Computed values

Crystal, Symmetry, Functional, Remark, Formation energy [eV/atom]
Y2O2ClBr, P4mm, SOGGA, -, -3.09
Ge7C, Cm, HSE06, -, 0.36
PtCu2Al, P4/mmm, vdW-DF, -, -0.47
TaNbVN3, P3, HSE06, doubtful: it includes the strain energy of another functional's geometry, -1.17
W3Mo5, C2, PET-OMAD-S (machine-learned potential), -, 0.00
TiCoAgCu, F-43m, PBEsol, -, 0.07
BAl4AsSb4, R3m, r2SCAN, -, 0.01
Sn6SiO8, F-43m, LDA, doubtful: it includes the strain energy of another functional's geometry, -1.82